Q: What does r²SCAN give for the (100) surface of PrNiH3 in Cmcm (no spin)?
A: The work function Φ is 2.90 eV.

Q: What does r²SCAN give for Pd5B2 in C2/c?
A: The mass per unit volume is 10.58 g/cm³, the E_compound − E_competing phases is 8 meV atom⁻¹, the cohesive energy per atom is 4.96 eV/atom and the DOS(EF) is 0.31 per eV per atom.
When Pd5B2 (C2/c) is measured, the density is 10.684 g/cm³ (X-ray).

Q: What does r²SCAN give for AgMo6S8 Chevrel phase?
A: The mass per unit volume is 5.69 g/cm³, the E_compound − E_competing phases is 31 meV atom⁻¹, the cohesive energy per atom is 4.77 eV/atom and the DOS(EF) is 0.53 per eV per atom.

Q: What does DD-r2SCANH with spin-orbit coupling give for CsLaO2 in P63/mmc?
A: The DD-r²SCANH Eg(min. direct) − Eg(fundamental) is 0.00 eV.